At the r²SCAN+rVV10//rev-vdW-DF2 level, HCO on chd-precovered Ru(10-15) (1.2 chd/nm²) (1.69 nm² cell, chd: 1,3-cyclohexadiene) (remark: the same calculation in rev-vdW-DF2 missed its lab check on clean surfaces; the clean surface's cell may differ in width) shows a weakening of adsorption relative to the clean surface (positive if weaker) of 0.25 eV.